First-principles data

Compound; Symmetry; Functional; Remark; ΔEf [eV per atom]
Ba2PdSe; R-3m; hybrid DFT (HSE06); -; -1.40
ordered InP0.2As0.8; I4/mmm; PET-MAD-S 1.6 (machine-learned potential); -; -0.13
HfPd2Au; P4/mmm; MACE-MPA-0 (machine-learned potential); -; -0.65
HfTe; P-6m2; DFT (LDA); doubtful: it includes the strain energy of another functional's geometry; -0.69
Sr3Fe2SnO9; P-3m1; hybrid DFT (HSE06); -; -2.09
Ni2CuIn; I-4m2; DFT (LDA); doubtful: it includes the strain energy of another functional's geometry; -0.04
ScGa; Cmcm; WC; doubtful: it includes the strain energy of another functional's geometry; -0.63
Y6Al2N; Fm-3m; TM; doubtful: it includes the strain energy of another functional's geometry; -0.60